formula & symmetry & method & result \\
\hline
NbBaF₆ & R-3m & r²SCAN & magnetic moment 0.12 μB/atom \\
Zr3NiIr2GaAl2 & Amm2 & r²SCAN & electrons per atom (filled shells, Ga 4s) 1.2; band centre from the Fermi level (filled shells, Ga 4s) -6.99 eV; electrons per atom (filled shells, Ga 4p) 2.4; band centre from the Fermi level (filled shells, Ga 4p) -3.12 eV; electrons per atom (filled shells, Al 3p) 2.3; band centre from the Fermi level (filled shells, Al 3p) -3.16 eV \\
Mg7Zn & I4/mmm & r²SCAN & absorption of a small sphere in water (400 to 700 nm) 4.4 μm²/μm³; absorption of a small sphere in water (700 to 1350 nm) 1.1 μm²/μm³ \\
Cs$_{3}$CaZn$_{2}$F$_{9}$ & P$\bar{3}$m1, #164 & r²SCAN & electron mass (in the ab plane) 0.49 m_e; electron mass (along c) 0.62 m_e \\
Sc$_{5}$CuIn$_{3}$ & P6$_{3}$/mcm, #193 & r²SCAN & interband ε2 (3 eV) 9.0; interband ε2 (5 eV) 11 \\
LiDySe$_{2}$ & R$\bar{3}$m, #166 & r2SCAN shifted to the HSE06 gap & refractive index at 589 nm (across c) 2.67; refractive index at 589 nm (along c) 2.52 \\
Rb$_{3}$ScPu$_{2}$Te$_{6}$ & C2/m, #12 & r2SCAN+rVV10 & hole mass (along b) 0.32 m_e; hole mass (at 6° from a) 0.92 m_e; hole mass (at 6° from the normal to the ab plane) 4.7 m_e \\
Y$_{8}$S$_{11}$ & Cmcm, #63 & r²SCAN & mean Bader basin volume (Y) 14.8 Å³; mean Bader basin volume (S) 28.8 Å³ \\